At the HSE06 level, NaPt3O4 (Pm-3n) (r2SCAN structure) shows a ballistic conductance per area (across the (001) plane) of 0.242 ×10¹⁵ S/m², a ballistic conductance per area (across the (110) plane) of 0.317 ×10¹⁵ S/m² and a ballistic conductance per area (across the (111) plane) of 0.370 ×10¹⁵ S/m².

According to ωB97X-D3(BJ), gaseous NbMe4⁻ (triplet, anion of: tetramethylniobium) has a Hirshfeld charge on the Nb atom of 0.53 e, a Hirshfeld charge on each methyl ligand of -0.38 e, a Hirshfeld spin population on the Nb atom of 1.68 and a Hirshfeld spin population on each methyl ligand of 0.08.

At the PBE0-D3(BJ)//ωB97X-D3(BJ) level, the gas-phase dissociative electron attachment e⁻ + Sn(CH2Ph)Cl3 → Sn(CH2Ph)Cl2 + Cl⁻ (remark: not checked against measurements) shows a thermochemical threshold energy at 0 K of 0.05 eV.

At the B3LYP-D4/C-PCM level, the second transition state in the aqueous cleavage of the Sb-O bond of Sb(OH)2-OSb(OH)2 (a cluster model of the native oxide of a III-V compound of Sb) by HCl (3 further explicit waters, etchant at 1 mol/L, its parts already together, associative path; at this point: H transfer) shows a Sb-O distance (bond to the leaving group) of 2.142 Å and a magnitude of the imaginary frequency of 581 cm-1.

According to r²SCAN+rVV10, the reaction SiCl2(g) → SiCl2* (addition to dangling bonds; the Si atom bridges the two sites) at two neighbouring top atoms (bare Si and bare Si) on otherwise H-passivated 4H-SiC(0001) (lateral cell area of 0.98 nm²) has a length of the new Si-Si bond in the product (shorter of two) of 2.52 Å and a length of the new Si-Si bond in the product (longer of two) of 2.52 Å.

At the r2SCAN level, a free-standing 0.64 nm diameter [0001] nanowire of Ru (P63/mmc) (10 atoms per repeat) (remark: magnetic here, unlike the bulk, perhaps spuriously) shows a mean change in bond length on relaxing from the ideal cut of -3.0 % and a largest distance between nuclei across the wire of 5.5 Å.

At the ωB97M-V/SMD//B3LYP-D4 level, the second transition state in the aqueous cleavage of the Si-Si bond of Si(SiH3)(OH)2-SiH3 (a cluster model of silicon) by water (helped by H3PO4) (3 further explicit waters, etchant at 1 mol/L, direct path with no adduct; at this point: 3 H transfers) shows an intrinsic atomic orbital charge on the central Si of 1.52 e and an intrinsic atomic orbital charge on the leaving Si of -0.06 e.

According to a mean-field microkinetic model on r²SCAN+rVV10//rev-vdW-DF2 (worse than guessing on published processes), the Mo(C6H6)2/H2O thermal ALD process for Mo on Mo(321) (doses: 10 Pa for 2 s then 100 Pa for 10 s, with 5 s purges) (remark: this model missed its lab check; every site acts as a step edge in the model; the precursor already loosens a ligand as it lands; the model has no sink for the precursor's carbon, so any that stays limits growth; saturation is unsure, as dense layers rebuild the surface; self-limited growth) has a net Mo growth per cycle (400 °C) of 1.3 atoms/nm².

At the ωB97X-D3(BJ) level, the oxidative addition Co(CH2CHCH2)(CO)2(g) + H2(g) → CoH2(CH2CHCH2)(CO)2(g) (remark: a species has a lower, rearranged form) shows a reaction entropy at 298 K and 1 bar of -118.6 J/(mol K) and a zero-point contribution to the reaction enthalpy of 17.6 kJ/mol.

According to LC-ωPBE-D3(BJ)/SMD//B3LYP-D4, the oxidative attack of HO2⁻ on the Si–Si bond of the SiH(SiH3)(OH)–SiH3 cluster model of Si in water (extra explicit H2O: 3, etchant: 1 mol/L, reaction type: multistep oxidation) (remark: this method missed its lab check) has a Gibbs energy barrier at 25 °C (largest rise from the reactants or any minimum reached first) of 51.6 kJ/mol and a log10 of the Eyring rate per bond in s⁻¹ (25 °C, 1 mol/L of etchant) of 3.8.

According to r2SCAN, an In atom (neighbours O at 2.08, 2.15, 2.21, 2.21 and 2.26 Å; nearest metal Zn at 3.33 Å; 5.16 Å from the defect) at an O vacancy (charge +1; the missing O was bonded to 2 In, 1 Ga and 1 Zn; nearest metals Ga at 2.0 Å, Zn at 2.5 Å, In at 2.7 Å, In at 3.1 Å and In at 3.6 Å) in a-InGaZnO (In:Ga:Zn = 3:2:1) (remark: not checked against measurements; a learned potential made the glass; it may ionize in a larger cell; this method's Ga and In couplings were 30 to 70% too small in two measured radicals; the isotropic part lacks core polarization; this form is never the stable one in HSE06) has an isotropic ¹¹⁵In hyperfine coupling of 340 MHz, a principal ¹¹⁵In hyperfine value (smallest in size) of 335 MHz, a principal ¹¹⁵In hyperfine value (middle in size) of 336 MHz and a principal ¹¹⁵In hyperfine value (largest in size) of 350 MHz.

According to HSE06, V_O in amorphous In-Ga-Zn-O (In:Ga:Zn = 3:1:1 at. ratio) (3-site average, local environment of the O site: 4 In) (remark: a learned potential made the glass; not checked against measurements) has a lowest single-hop barrier (charge +2, the vacancy moves) of 0.46 eV.